Q: What does r2SCAN with HSE06's shift give for glassy Y0.7Zr0.19Si0.11O1.65 (remark: a learned potential made the glass)?
A: The calculated E_g (Tauc) is 5.497 eV and the refractive index at 633 nm is 2.001.

Q: What does r2SCAN with HSE06's shift give for glassy Al0.6Ti0.4O1.7 (remark: a learned potential made the glass)?
A: The calculated E_g (Tauc) is 4.205 eV and the refractive index at 633 nm is 2.001.

Task: estimate the r2SCAN with HSE06's shift result for glassy Hf0.32Ta0.27Bi0.24Zr0.17O2.015 (remark: a learned potential made the glass).
Answer: calculated E_g (Tauc) 4.310 eV and refractive index at 633 nm 2.179

Q: What does r2SCAN with HSE06's shift give for glassy Si0.64Mg0.27Ti0.09O1.73 (remark: a learned potential made the glass)?
A: The calculated E_g (Tauc) is 4.648 eV and the refractive index at 633 nm is 1.616.

Task: estimate the r2SCAN with HSE06's shift result for amorphous Ti59Pb41 oxide (remark: a learned potential made the glass).
Answer: calculated E_g (Tauc) 3.561 eV and refractive index at 633 nm 2.393

Task: estimate the r2SCAN with HSE06's shift result for glassy Hf0.57Si0.35Ta0.08O2.04 (remark: a learned potential made the glass).
Answer: calculated E_g (Tauc) 5.231 eV and refractive index at 633 nm 1.875

Q: What does r2SCAN with HSE06's shift give for amorphous La66Hf22Ba12 oxide (remark: a learned potential made the glass)?
A: The calculated E_g (Tauc) is 4.876 eV and the refractive index at 633 nm is 2.032.

Q: What does r2SCAN with HSE06's shift give for amorphous In6Se94 (remark: a learned potential made the glass; this method failed a lab check: Tauc gap, between like materials)?
A: The calculated E_g (Tauc) is 1.345 eV.

Task: estimate the r2SCAN with HSE06's shift result for amorphous Zr58Ta36Ti6 oxide (remark: a learned potential made the glass).
Answer: calculated E_g (Tauc) 4.700 eV and refractive index at 633 nm 2.152

Q: What does r2SCAN with HSE06's shift give for glassy Ta0.55Ge0.25Si0.14Nb0.06O2.305 (remark: a learned potential made the glass)?
A: The calculated E_g (Tauc) is 4.847 eV and the refractive index at 633 nm is 1.919.

Task: estimate the r2SCAN with HSE06's shift result for glassy As21Ge17Te62 (remark: a learned potential made the glass; this method failed a lab check: Tauc gap, between like materials).
Answer: calculated E_g (Tauc) 0.639 eV

Task: estimate the r2SCAN with HSE06's shift result for glassy Si0.52B0.34Mg0.14O1.69 (remark: a learned potential made the glass).
Answer: calculated E_g (Tauc) 6.979 eV and refractive index at 633 nm 1.507

Task: estimate the r2SCAN with HSE06's shift result for amorphous silicon yttrium phosphorus oxide (Y/(Si+Y+P) = 0.11, P/(Si+Y+P) = 0.07) (remark: a learned potential made the glass).
Answer: calculated E_g (Tauc) 6.836 eV and refractive index at 633 nm 1.514

Task: estimate the r2SCAN with HSE06's shift result for amorphous As42Te39Se19 (remark: a learned potential made the glass; this method failed a lab check: Tauc gap, between like materials).
Answer: calculated E_g (Tauc) 0.823 eV

Q: What does r2SCAN with HSE06's shift give for glassy Ge35Sb5Te60 (remark: a learned potential made the glass; this method failed a lab check: Tauc gap, between like materials)?
A: The calculated E_g (Tauc) is 0.359 eV.

Task: estimate the r2SCAN with HSE06's shift result for glassy Ge26Se7Te67 (remark: a learned potential made the glass; this method failed a lab check: Tauc gap, between like materials).
Answer: calculated E_g (Tauc) 0.620 eV

Task: estimate the r2SCAN with HSE06's shift result for amorphous silicon boron phosphorus oxide (B/(Si+B+P) = 0.25, P/(Si+B+P) = 0.18) (remark: a learned potential made the glass).
Answer: calculated E_g (Tauc) 7.895 eV and refractive index at 633 nm 1.470

Task: estimate the r2SCAN with HSE06's shift result for glassy Ti0.49Zr0.37Hf0.14O2 (remark: a learned potential made the glass).
Answer: calculated E_g (Tauc) 4.195 eV and refractive index at 633 nm 2.314

Task: estimate the r2SCAN with HSE06's shift result for amorphous P10Se77S13 (remark: a learned potential made the glass; this method failed a lab check: Tauc gap, between like materials).
Answer: calculated E_g (Tauc) 1.623 eV

Task: estimate the r2SCAN with HSE06's shift result for glassy Al0.59Ba0.14Hf0.14Si0.13OxNy (N/(N+O) = 0.48) (remark: a learned potential made the glass).
Answer: calculated E_g (Tauc) 3.982 eV and refractive index at 633 nm 1.964

Q: What does r2SCAN with HSE06's shift give for glassy Ta0.76Ba0.17Ti0.07O2.21 (remark: a learned potential made the glass)?
A: The calculated E_g (Tauc) is 4.595 eV and the refractive index at 633 nm is 2.075.

Q: What does r2SCAN with HSE06's shift give for amorphous La56Hf44 oxide (remark: a learned potential made the glass)?
A: The calculated E_g (Tauc) is 5.399 eV and the refractive index at 633 nm is 2.056.

Task: estimate the r2SCAN with HSE06's shift result for amorphous Hf52La48 oxide (remark: a learned potential made the glass).
Answer: calculated E_g (Tauc) 5.408 eV and refractive index at 633 nm 2.048

Task: estimate the r2SCAN with HSE06's shift result for glassy Hf0.56Zr0.19Ta0.16Al0.09O2.035 (remark: a learned potential made the glass).
Answer: calculated E_g (Tauc) 4.962 eV and refractive index at 633 nm 2.103